| crystal | symmetry | case | functional | remark | result |
|---|---|---|---|---|---|
| monoclinic HfO$_{2}$ | No. 14 | O$_\text{i}$ center, net spin 0 μB at charge 0 and 1 μB at charge -1 | r2SCAN meta-GGA | a lower electronic state was found; one charge is never the lowest (negative U); one vibration describes it poorly; the host also self-traps holes; from an extrapolated curve; such barriers missed their lab check, and real ones can be far lower | Marcus barrier for valence-band hole capture by the -1 charge state 0.07 eV |
| Si | - | Zn$_\text{Si}$–C$_\text{Si}$ center, net spin 2 μB at charge 0 and 1 μB at charge -1 | DD-r²SCAN | the spin is unsure; such barriers missed their lab check, and real ones can be far lower | Marcus barrier for electron capture in charge state 0 0.84 eV; Marcus barrier for valence-band hole capture by the -1 charge state 0.07 eV |
| GaN | - | Rh$_\text{i}$ center, net spin 0 μB at charge +3 and 1 μB at charge +2 | HISS | such barriers missed their lab check, and real ones can be far lower | Marcus barrier for electron capture in charge state +3 1.09 eV; classical hole-capture energy barrier from the crossing of the configuration-coordinate curves, initial charge +2 0.03 eV; Marcus barrier for valence-band hole capture by the +2 charge state 0.02 eV |